DFT results

When a substitutional P impurity at the O site in wurtzite ZnO (P6_3mc, #186) (net spin 1 μB at charge +4 and 0 μB at charge +3) is calculated with HSE06 + one-dimensional multiphonon theory (remark: it has rearranged away from the named sites; one charge is never the lowest (negative U); the same atoms are lower as another defect; an unsure charge correction; one vibration describes it poorly; from an extrapolated curve; depends on where the coupling is taken; such values missed their lab check badly, and real capture can be far faster), the direct multiphonon electron capture cross-section at room temperature, charge state +4 is 5.2e-14 cm², the direct multiphonon electron capture cross-section at 150 K, charge state +4 is 5e-14 cm², the direct multiphonon rate coefficient for electron capture at room temperature into the defect with initial charge q = +4 is 1.2e-06 cm³/s and the activation energy of the electron capture cross-section near 300 K, charge state +4 is 0.01 eV. When a substitutional Mn impurity at the Si site in 3C-SiC (F-43m, #216) (net spin 3 μB at charge 0 and 4 μB at charge -1) is calculated with HSE06 + one-dimensional multiphonon theory (remark: the carrier changes its orbital on the way; from an extrapolated curve; other routes probably dominate; such values missed their lab check badly, and real capture can be far faster), the hole capture cross section by direct multiphonon emission at room temperature for the defect in charge state -1 is 6.4e-21 cm², the hole capture cross section by direct multiphonon emission at 150 K for the defect in charge state -1 is 6.3e-21 cm², the hole capture cross section by direct multiphonon emission at 450 K for the defect in charge state -1 is 1.4e-20 cm², the hole capture coefficient Cp at room temperature by direct multiphonon capture, initial charge state -1 is 5.7e-14 cm³/s and the activation energy of the hole capture cross section near 300 K for charge state -1 is 0.03 eV. When the Y vacancy in cubic Y2O3 (Ia-3, #206) (on the Y site with 6 O neighbours at a mean 2.28 Å, net spin 3 μB at charge +2 and 2 μB at charge +1) is calculated with DD-r2SCAN + one-dimensional multiphonon theory with HSE06 coupling (remark: the spin is unsure; the host also self-traps holes; from an extrapolated curve; such values missed their lab check badly, and real capture can be far faster), the hole capture cross section by direct multiphonon emission at room temperature for the defect in charge state +1 is 1.5e-18 cm². When a substitutional Ti impurity at the Al site neighboring H in an interstitial position in wurtzite AlN (P6_3mc, #186) (net spin 0 μB at charge +2 and 1 μB at charge +1, in a metastable form at charge +1) is calculated with r2SCAN + one-dimensional multiphonon theory with HSE06 coupling (remark: one charge is never the lowest (negative U); the pair isn't bound at some charges; from an extrapolated curve; other routes probably dominate; depends on where the coupling is taken; such values missed their lab check badly, and real capture can be far faster), the direct multiphonon electron capture cross-section at room temperature, charge state +2 is 9.2e-18 cm².